formula; system; functional; remark; electron barrier height for polarization directed away from the interface [eV]; n-type SBH (polarization into the interface) [eV]; p-type SBH (polarization away from the interface) [eV]; hole barrier Φh at the interface with positive bound polarization charge [eV]
ferroelectric o-phase (Pca21) Hf0.5Zr0.5O2 (001) layer between two grounded Ti-terminated TiN (111) contacts; 8 cation planes thick, ordered alloy, at -1% biaxial strain, rock-salt TiN strained to fit the film, abrupt single-domain model, polarization counted from cubic fluorite; r²SCAN+rVV10; the same calculation in HSE06 missed its lab check; 1.04; 0.92; 3.61; 3.73
tetragonal-phase (P4mm) BaTiO3(001) with RuO2-terminated SrRuO3(001) top and bottom contacts shorted together; 9 cation planes thick, ending in BaO, cubic perovskite SrRuO3 strained to fit the film, abrupt single-domain model, polarity named as it started; HSE06 band edges on the r²SCAN+rVV10 line-up; "this method missed its lab check; the film is so thin that its interfaces distort its middle; the film lost most of its polarization as it relaxed"; 1.11; 1.05; 2.17; 2.24